Within r2SCAN+rVV10, an N atom (in C16H41HfN4; bonded to 2 C and Hf; N-C 1.46 Å, N-Hf 2.11 Å) of reacted Hf(NEt2)4 (turned into C16H41HfN4 (with H from the slab, on O)) on (101) surface of α-cristobalite SiO<sub>2</sub> with a single-silanol density of 4.9 nm⁻² (coverage 0.61 per nm²) (remark: other products may be lower) is found to have a vertical distance above the highest heavy atom of the adsorbate-free surface of 4.3 Å. The reaction Si-O + NH3 → Si-NH2 + H-O of one molecule with one Si-O bond in carbon-doped oxide (SiCOH) with one CH3 for every three Si (amorphous Si<sub>30</sub>C<sub>10</sub>O<sub>55</sub>H<sub>30</sub> model) (at one 1.61 Å bond picked as typical, with the attacked Si bonded to 4 O, and the leaving O to 2 Si at an angle of 132° to the bond) was studied in r2SCAN on r2SCAN+rVV10 geometries (remark: barely checked against measurements; the glass is a bond-switching model; probably about 0.2 eV too low, to judge by coupled cluster on molecules), where its E(TS) − E(free molecule) − E(empty glass) equals 1.86 eV and its barrier height from the molecule's lowest-energy configuration adjacent to the bond equals 2.03 eV.